We ran DFT-r2SCAN on ThSiS (I4/mmm) (without spin polarization) and found that its volume is 21.9 Å³ per atom.

We ran r²SCAN+rVV10 on CuTa3O8 (C2/m) and found that its volume is 17.0 Å³ per atom.